Calculated properties

Formula; Symmetry; Method; Calculated band gap [eV]
SnPb2CGe2; C2; PBEsol+D3; 0.00